r2SCAN predicts that RaEuTa$_2$O$_7$ (No. 71) has a heat of formation of -3.29 eV atom⁻¹.